First-principles data

DFT (r2SCAN) run on orthorhombic YAuZn2 [Cmcm, orthorhombic] finished: D(E_F) = 0.59 per eV per atom
r2SCAN+rVV10 run on tetragonal RbRhIrSb2 [I-4m2, tetragonal] finished: R(450 nm) = 38 %, R(550 nm) = 46 %, R(633 nm) = 43 %, R(650 nm) = 43 %
r2SCAN shifted to the HSE06 gap run on monoclinic Ca3Tb2PuN6 [C2/m, monoclinic] finished: refractive index along the b axis at 589 nm = 2.97, 589 nm index of refraction with vibration direction nearly normal to (001) = 2.73, refractive index at 589 nm for light polarized at 9° to a = 3.00
DFT (r2SCAN) run on tetragonal Ca3Ag2Zn [P4/mmm, tetragonal] finished: real part of the dielectric constant at a wavelength of 633 nm = -8.0, optical dielectric constant (imaginary part, 633 nm) = 6.3
r2SCAN+rVV10 run on triclinic BaAg2SiTeSe3 [P1, triclinic] finished: conduction-band density-of-states effective mass = 0.47 mₑ, conduction-band effective DOS at 300 K = 8.1e+18 cm⁻³, energy distance from the lowest conduction band to the next = 1.39 eV, effective mass (holes) = 0.36 mₑ, m_h* (DOS) = 0.37 mₑ, effective density of states in the valence band at 300 K = 5.6e+18 cm⁻³
DFT (r2SCAN) run on La4PtIn12 [Im-3m] finished: plasma frequency ω_p = 3.04 eV, rms band velocity at the Fermi level = 5.71 ×10⁵ m/s, λ × ρ_0 = 32.6 ×10⁻¹⁶ Ω m²
r2SCAN+rVV10 run on hexagonal Sr3SbAs2 [P-62m, hexagonal] finished: nearest-neighbour As–As distance = 2.61 Å, nearest-neighbour Sb–Sb distance = 2.84 Å, shortest Sr–As distance = 3.12 Å
DFT (r2SCAN) run on orthorhombic Tb3Tl5 [Cmcm, orthorhombic] finished: volume per atom = 26.6 Å³ per atom
r2SCAN+rVV10 run on La4SBr5 [C2/m] finished: formation energy from the elements = -2.07 eV/atom
r2SCAN+rVV10 run on orthorhombic ScInTe3 [Cmc21, orthorhombic] finished: occupation n_3d per Sc atom = 1.6, band center ε_3d − E_VBM of occupied Sc states = -2.27 eV, occupation n_5s per In atom = 1.1, band center ε_5s − E_VBM of occupied In states = -6.21 eV, occupation n_5p per In atom = 1.8, occupation n_5s per Te atom = 1.8
DFT (r2SCAN) run on triclinic Cs2Mg(H2P2O7)2·2H2O [P-1, triclinic] finished: band-gap shift per unit pressure = 155 meV/GPa, calculated change in band gap per unit volumetric strain = -3.58 eV, calculated a_V (lowest direct gap) = -3.25 eV, bulk modulus = 23.1 GPa
r2SCAN+rVV10 run on Tl2(OH)Cl [P21/m] finished: electron effective mass along the b axis = 0.24 mₑ, effective electron mass m*_e (∥ [10−1]) = 0.39 mₑ, electron effective mass at 16° from [101] = 0.54 mₑ